Calculated properties

formula	space group	functional	result
Hf$_{2}$Zr$_{7}$	P$\bar{6}$2m	PET-OMat-S (machine-learned potential)	Voigt–Reuss–Hill shear modulus 30.95 GPa; Young's modulus (Voigt–Reuss–Hill average) 83.38 GPa; elastic constant C$_{11}$ 146.4 GPa; elastic constant C$_{12}$ 74.15 GPa; elastic constant C$_{13}$ 54.13 GPa; elastic constant C$_{33}$ 160.1 GPa
ScZrRuIr	Imm2	PET-OMat-S (machine-learned potential)	Voigt–Reuss–Hill shear modulus 75.99 GPa; Young's modulus (Voigt–Reuss–Hill average) 198.3 GPa; ν$_{H}$ 0.305; isotropic aggregate V$_{P}$ 5.112 km/s; S-wave velocity of the polycrystalline material 2.709 km/s; Debye temperature from elastic constants 349.1 K
La$_{2}$AlGaO$_{6}$	P2$_{1}$/c	MACE-MPA-0 (machine-learned potential)	Voigt–Reuss–Hill shear modulus 90.96 GPa; Young's modulus (Voigt–Reuss–Hill average) 232.0 GPa; highest Γ-point phonon frequency of the simulation cell 681.0 cm^-1; energy of mixing ΔE$_{mix}$ (reference states: LaGaO$_{3}$ and LaAlO$_{3}$, both in space group Pnma) 5.022 meV/atom; ν$_{H}$ 0.276; isotropic aggregate V$_{P}$ 6.622 km/s
Ca$_{5}$LaN$_{4}$	C2/m	PET-OMat-S (machine-learned potential)	Voigt–Reuss–Hill shear modulus 29.37 GPa; Young's modulus (Voigt–Reuss–Hill average) 71.54 GPa; ν$_{H}$ 0.218; isotropic aggregate V$_{P}$ 5.076 km/s; S-wave velocity of the polycrystalline material 3.049 km/s; Debye temperature from elastic constants 365.2 K
Mg$_{3}$Ag$_{4}$Al	I4/mmm	PET-OMAD-S (machine-learned potential)	Voigt–Reuss–Hill shear modulus 28.54 GPa; Young's modulus (Voigt–Reuss–Hill average) 76.06 GPa; elastic constant C$_{11}$ 135.3 GPa; elastic constant C$_{12}$ 23.69 GPa; elastic constant C$_{13}$ 68.86 GPa; elastic constant C$_{33}$ 86.94 GPa
AgSn$_{2}$Se$_{3}$	Immm	PET-OMat-S (machine-learned potential)	Voigt–Reuss–Hill shear modulus 17.69 GPa; Young's modulus (Voigt–Reuss–Hill average) 47.77 GPa; ν$_{H}$ 0.350; isotropic aggregate V$_{P}$ 3.454 km/s; S-wave velocity of the polycrystalline material 1.660 km/s; Debye temperature from elastic constants 189.8 K
Al$_{4}$AsSb$_{3}$	I$\bar{4}$2m	MACE-MPA-0 (machine-learned potential)	Voigt–Reuss–Hill shear modulus 26.66 GPa; Young's modulus (Voigt–Reuss–Hill average) 68.95 GPa; elastic constant C$_{11}$ 79.36 GPa; elastic constant C$_{12}$ 43.09 GPa; elastic constant C$_{13}$ 43.70 GPa; elastic constant C$_{33}$ 80.67 GPa
BaMgAg	Pnma	MACE-MPA-0 (machine-learned potential)	Voigt–Reuss–Hill shear modulus 9.53 GPa; Young's modulus (Voigt–Reuss–Hill average) 24.54 GPa; ν$_{H}$ 0.287; isotropic aggregate V$_{P}$ 2.574 km/s; S-wave velocity of the polycrystalline material 1.407 km/s; Debye temperature from elastic constants 148.7 K